With scalar-relativistic PBE0, we obtain for an isolated O⁰–Y⁰ atom pair (lowest state found, impact parameter b = 0, vs. E_cm) (remark: not checked against measurements) a classical turning point at 1000 eV of 0.430 Å and a classical turning point at 3000 eV of 0.2795 Å.
With DFT (LDA), we obtain for wurtzite GaN doped with 8.33% In on the cation sites ((0001) growth plane, -2% biaxial strain, disorder represented by a single quasi-random Ga44In4N48 supercell) (remark: not checked against measurements) a k_t^2 of 1.0 %.
With DFT-PBEsol, we obtain for Ga2Ir in Cmcm, no. 63 (DFT-r2SCAN optimised structure, a_0 < c_0 < b_0) an areal ballistic conductance for transport normal to the (001) plane of 0.200 ×10¹⁵ S/m², an areal ballistic conductance for transport normal to the (100) plane of 0.587 ×10¹⁵ S/m², an areal ballistic conductance for transport normal to the (010) plane of 0.189 ×10¹⁵ S/m², an areal ballistic conductance for transport normal to the (110) plane of 0.564 ×10¹⁵ S/m², an areal ballistic conductance for transport normal to the (101) plane of 0.556 ×10¹⁵ S/m² and an areal ballistic conductance for transport normal to the (011) plane of 0.190 ×10¹⁵ S/m².
With ωB97M-V//ωB97X-D3(BJ), we obtain for the gas-phase dissociative ionization e⁻ + GeH2(PMe3) → GeH(PMe3)⁺ + H + 2 e⁻ (remark: not checked against measurements) a thermochemical threshold at 0 K of 9.01 eV.
With ωB97M-V//ωB97X-D3(BJ), we obtain for gaseous Mo(OH)3 (name: trihydroxomolybdenum) (remark: not checked against measurements; a ground state's spin is unsure) an adiabatic ionization energy of 7.51 eV.
With r2SCAN+rVV10, we obtain for polar orthorhombic (Pca21) HfO2 with Ca on 3.12% of the cation sites and compensating vacancies on 1.56% of the O sites ((111) film at -1% biaxial strain, one quasi-random Hf31CaO63 cell, lowest unconstrained path found for polarization reversal in 32 formula units) a volume per cation at the transition state of 33.24 Å3 and a theoretical VBM–CBM gap (at the transition state) of 4.19 eV.
Calculations on gaseous SiMe2(SiMe3) (name: dimethyl(trimethylsilyl)silicon) with CCSD(T)//ωB97X-D3(BJ) (remark: not checked against measurements) yield a vertical ionization energy of 6.93 eV, an adiabatic ionization energy of 6.14 eV, an E(neutral) − E(anion) with both at the neutral equilibrium geometry of 0.56 eV, an electron affinity E(optimized neutral) − E(optimized anion) of 1.19 eV and a VDE (anion) of 1.74 eV.
With HSE06 ΔSCF on r2SCAN+rVV10 geometries, we obtain for a surface In atom (bonded to 4 O, and to C of the adsorbate; 1.1 Å below the adsorbate-free surface's top heavy atom) beside intact adsorbed AlMe3 on clean a-InGaZnO4 slab (surface coverage 0.86 nm⁻²) (remark: its lab check passed, but had no case like this; one small patch, and a learned potential made the glass; at best metastable, as a reacted form is lower) a ΔBE(In 3d5/2) vs. the substrate peak of -0.06 eV.
With RPA@PBEsol//r2SCAN+rVV10, we obtain for SiCl4 adsorbate on the (110) face of fluorinated rutile TiO2, 5.2 terminal F/nm² and 5.2 bridging F/nm² (coverage 0.87 × 10¹⁴ cm⁻², molecular state) (remark: not checked against measurements; depends on the slab's thickness; the surface is metastable, as it has a lower form) an adsorption energy, defined as E(adsorbate/surface) − E(surface) − E(free adsorbate) of -0.30 eV.
With DD-r2SCAN, we obtain for an As–As defect pair (AsSi–AsSi) in diamond cubic elemental silicon in Fd-3m, no. 227 (minimum-energy configuration at every charge state) (remark: the pair may not be bound) a lowest eigenvalue of the elastic dipole tensor in charge state +1, with the Fermi level at the VBM (positive for lattice expansion) of 0.9 eV, a median eigenvalue of P_ij for q = +1 and E_F = E_v (positive = lattice expansion) of 0.9 eV and a highest principal component of the elastic dipole tensor, P_max (charge state +1, Fermi level at the valence band maximum, positive for expansion of the host) of 9.9 eV.
Calculations on a Zn atom (neighbours O at 1.93, 1.98, 1.99 and 2.02 Å; nearest metal Zn at 3.08 Å) in amorphous phase of In-Ga-Zn-O with 4:2:3 cation stoichiometry (quenched, defect-free, sample ID 3) with r2SCAN ΔSCF (remark: not checked against measurements; a learned potential made the glass) yield a Zn 2p core-level binding energy shift relative to the Zn average in the defect-free film of -0.36 eV.
Calculations on gas-phase silyl group transfer between SiH2Cl2 and SiH4 producing SiH3SiH2Cl and HCl with r2SCAN-D4//ωB97X-D3(BJ) (remark: not checked against measurements) yield a heat of reaction ΔH at 298 K of 95.7 kJ/mol.
Calculations on Cl/AlN(10-10) with 2.2 Cl atoms nm⁻² adsorbed on the originally clean surface (surface area of 0.93 nm² per cell) with HSE06//r2SCAN+rVV10 yield a vacuum level shift relative to the unmodified surface, referenced to the electrostatic potential deep in the slab of 0.63 eV.
With hybrid DFT (HSE06), we obtain for Sn on Ge's site next to interstitial H in diamond-cubic Ge in Fd-3m (net spin 1 μB at charge 0 and 0 μB at charge -1) (remark: one charge is never the lowest (negative U); such values missed their lab check) an energy released on relaxing charge state 0 from the equilibrium geometry of charge state -1 to its own of 0.10 eV, a S_HR in charge state 0, from the geometry of charge state -1 of 8.1, an effective vibrational energy ħΩ of the charge 0 state along the 0/-1 configuration coordinate of 12 meV, an energy released on relaxing charge state -1 from the equilibrium geometry of charge state 0 to its own of 0.11 eV, a S_HR in charge state -1, from the geometry of charge state 0 of 8.7 and an effective vibrational energy ħΩ of the charge -1 state along the 0/-1 configuration coordinate of 13 meV.
Calculations on a free-standing (001) film of 4 cation layers cut from tetragonal (P42/nmc) ZrO2 (indexed on a 3.6 × 3.6 × 5.2 Å cell, bare) with one-shot HSE06 on r2SCAN+rVV10 orbitals and geometries (remark: not checked against measurements; the k-mesh can miss a band edge) yield a bulk-referenced electron affinity (average of the two surfaces) of 2.91 eV.
Calculations on a Zr-for-Si substitution (ZrSi) in 4H-carborundum (4H structure, k site of the Si sublattice, charge state 0, n_def = 1e20 cm⁻³, isotropic average) with PBEsol (partly with r2SCAN force constants) + T-matrix and Boltzmann transport (remark: the same calculation in r2SCAN missed its lab check; from a small supercell, whose images affect the defect strongly) yield a drop in κ_lat at room temperature of 63 % and an added lattice thermal resistivity Δ(1/κ_L) at room temperature of 4.0 m K/kW.
Calculations on Pca2₁ ZrO2 with 6.25% Sc on cation sites, compensated by vacancies on 1.56% of O sites ((111) layer under equibiaxial strain of +1%, one Zr30Sc2O63 special quasi-random cell, domain-wall-free switching through Pbcm with oxygen displaced across the cation layers) with r2SCAN+rVV10 (remark: not checked against measurements) yield a switching barrier E_b of 140.8 meV per formula unit, an energy of the switched state relative to the initial state, with the dopant sites unchanged of -1.0 meV per formula unit, a spontaneous polarization P_s (half the switched charge along c) of 67.8 μC/cm2 and an out-of-plane component of the spontaneous polarization (P_s) of 38.9 μC/cm2.
With HISS, we obtain for fluorine substituting for oxygen in amorphous gallium zinc oxide with Ga:Zn = 5:1 (at an O site with original Ga–O bond lengths of 1.84, 1.92 and 1.96 Å) (remark: a learned potential made the glass; not checked against measurements; one site in one model) an incorporation energy of ½F2 into the O vacancy (initial charge 0, final charge +1, Fermi energy at the CBM, negative if exothermic) of -4.34 eV and an incorporation energy of ½F2 into the O vacancy (initial charge +2, final charge +1, Fermi energy at the CBM, negative if exothermic) of -5.32 eV.
With transition-state theory on ωB97M-V//r2SCAN+rVV10, we obtain for the reaction O-H* + Mo(cht)(CO)3 → O-Mo(CO)3(cht·H)* (Mo(cht)(CO)3 = tricarbonyl(cycloheptatriene)molybdenum) at a full inhibitor layer of butylphosphonic acid (bound by BuPO3H2 + OH* → PC4H10O3* + H2O; 3.4 per nm²) on amorphous SiO2 with 4.1 OH per nm² (1.45 nm² cell, gas at 10 Pa) (remark: not checked against measurements; an unconfirmed saddle; one patch of a glass that a learned potential made; the slab has a lower form; with estimated vibrations) a log10(k/s⁻¹) from the adsorbed state at 250 °C of -15.1.
With DFT (r2SCAN), we obtain for interstitial H at the metastable form of the coincidence interface of NiAl(110) with N-terminated wurtzite AlN(000-1) (most stable site, one solute atom per 0.93 nm², matched at 8:11 surface cells, rotated by 12.4°, AlN strained by 3.7% and -2.7%) (remark: an idealized interface, with no sites tried inside the AlN; the clean interface may be only metastable) a shortest H–Ni interatomic distance involving the solute of 1.63 Å, a shortest H–Al interatomic distance involving the solute of 2.07 Å, a net Bader charge of the H solute of -0.36 e and a Voronoi volume of the H solute of 11.9 Å3.
Calculations on SrRu4Sb12 in Im-3 (r2SCAN structure) with DFT (r2SCAN) yield an areal ballistic conductance for transport normal to the (001) plane of 0.135 ×10¹⁵ S/m², an areal ballistic conductance for transport normal to the (110) plane of 0.140 ×10¹⁵ S/m² and an areal ballistic conductance for transport normal to the (111) plane of 0.143 ×10¹⁵ S/m².
With PBE0-D3(BJ)//ωB97X-D3(BJ), we obtain for the gas-phase dissociative electron attachment e⁻ + BMeBr → BBr + CH3⁻ (remark: not checked against measurements) a thermochemical threshold at 0 K of 3.19 eV.
With HISS, we obtain for a substitutional fluorine impurity (F_O) in amorphous In-Ga-Zn-O of composition In:Ga:Zn = 1:1:2 (originally four-coordinate O site, 2.04 Å to In, 2.07 Å to Zn, 2.10 Å to Zn, 2.17 Å to In) (remark: a learned potential made the glass; not checked against measurements; one site in one model) an incorporation energy of ½F2 into the O vacancy (initial charge 0, final charge +1, Fermi energy at the CBM, negative if exothermic) of -3.69 eV and an incorporation energy of ½F2 into the O vacancy (initial charge +2, final charge +1, Fermi energy at the CBM, negative if exothermic) of -5.75 eV.
Calculations on the fragmentation of gaseous CrO2(OH) into CrO2 and OH⁻ upon electron capture with PBE0-D3(BJ)//ωB97X-D3(BJ) (remark: not checked against measurements; the double hybrid and the other functionals disagree) yield a thermochemical threshold at 0 K of 2.25 eV.
Calculations on isopropoxodimethylaluminium adsorbed on amorphous Al2O3 with 7.2 OH/nm² (A = 1.11 nm² per cell) with transition-state theory on HSE06-D3(BJ)//r2SCAN+rVV10 (remark: not checked against measurements; includes a surface proton's move; one patch of a glass that a learned potential made; the slab has a lower form) yield an Arrhenius E_a for molecular desorption at 250 °C of 2.51 eV, a log10 k_des (k_des in s⁻¹) for desorption of the intact molecule at 150 °C of -8.7, a log10 k_des (k_des in s⁻¹) for desorption of the intact molecule at 250 °C of -3.0, a log10 k_des (k_des in s⁻¹) for desorption of the intact molecule at 350 °C of 0.9 and a log10 k_des (k_des in s⁻¹) for desorption of the intact molecule at 450 °C of 3.7.
With ωB97M-V/SMD//B3LYP-D4, we obtain for the aqueous cleavage of the Y-O bond of YF2(H2O)-OY(OH)2(H2O) (a cluster model of Y2O3) by HF (3 further explicit waters, etchant at 1 mol/L, a path on which the metal first binds the new group) (remark: this method missed its lab check; the metal has fewer neighbors than in many solids, so may react far more easily than its film; the metal may hold too few waters; ωB97M-V's barriers on metals are below measured ones; forms with a further bridge, which can be much lower, were left out) a Δ‡G at 25 °C (greatest increase from the reactants or any preceding local minimum) of 46.8 kJ/mol and a log10(k_Eyring/s⁻¹) per bond at 25 °C with 1 mol/L etchant of 4.6.
With LAK on r2SCAN geometries, we obtain for a Ga atom (neighbours O at 1.87, 1.89, 1.89 and 2.01 Å; nearest metal Ga at 2.86 Å; 1.73 Å from the defect) at an O vacancy (charge +1; the missing O was bonded to 3 Ga; nearest metals Ga at 1.7 Å, Ga at 1.9 Å, Ga at 2.4 Å, Ga at 3.3 Å and Ga at 3.6 Å) in Ga2O3 (amorphous) (remark: not checked against measurements; a learned potential made the glass; the isotropic part lacks core polarization; this form is never the stable one in HSE06) a ⁶⁹Ga isotropic hyperfine coupling constant of 956 MHz, a principal hyperfine parameter A_ii(⁶⁹Ga), smallest by absolute value of 915 MHz, a principal ⁶⁹Ga HFCC (middle in magnitude) of 918 MHz and a largest-magnitude principal value of the ⁶⁹Ga hyperfine tensor of 1037 MHz.
Calculations on Rh6 adsorbed on single-layer 1T-PtSe2 (minimum-energy configuration found, non-reacted with the surface) with r2SCAN+rVV10 (remark: this method missed its lab check; rests on an intact structure that is metastable against reacting with the surface) yield a −E_form per atom of the adsorbed cluster, relative to isolated adatoms (positive = stable) of 0.85 eV, a ΔE for detaching one adatom to infinite separation on the surface of 1.17 eV, an E/atom above the bulk metal of 2.00 eV, a binding energy per atom relative to free atoms (positive = bound) of 3.79 eV, an E_frag (4 + 2 atoms, fragments adsorbed) of 1.97 eV and an E_frag (3 + 3 atoms, fragments adsorbed) of 2.34 eV.
With ωB97M-V without VV10//ωB97X-D3(BJ), we obtain for gaseous MoCp(CO)2 (name: dicarbonyl(cyclopentadienyl)molybdenum) an electric dipole moment of 3.87 D.
Calculations on an isolated Br⁰–Au⁰ atom pair (lowest potential curve found, separated-atom asymptote set to zero) with scalar-relativistic ωB97M-V (remark: not checked against measurements) yield a two-body interaction energy at 0.8 Å separation of 600.5 eV, a two-body interaction energy at 0.9 Å separation of 368.0 eV, a two-body interaction energy at 1 Å separation of 226.6 eV, a two-body interaction energy at 1.1 Å separation of 140.8 eV, a two-body interaction energy at 1.2 Å separation of 88.20 eV and a two-body interaction energy at 1.3 Å separation of 55.35 eV.
Calculations on CH3C(O)O on Rh(211) with r2SCAN+rVV10//rev-vdW-DF2 (remark: the same calculation in rev-vdW-DF2 missed its lab check; the slab's lower magnetic state isn't used) yield a formation energy referenced to gas-phase CH4, H2O and H2 of 1.11 eV.
Calculations on Si2H6* dissociation to 2 SiH3* on the Si termination of NiSi2(111) with harmonic transition-state theory on r2SCAN+rVV10//rev-vdW-DF2 (remark: the same calculation in rev-vdW-DF2 missed its lab check on barriers; a lower path, on which other bonds change too, may exist) yield a log10(k_f/s⁻¹) at 200 °C of 3.0, a log10(k_f/s⁻¹) at 300 °C of 4.6, a log10(k_f/s⁻¹) at 400 °C of 5.6, a log10(k_rev/s⁻¹) at 300 °C, per site at unit coverages of -6.4 and a log10 of the reaction probability per gas-surface collision at 300 °C of -7.8.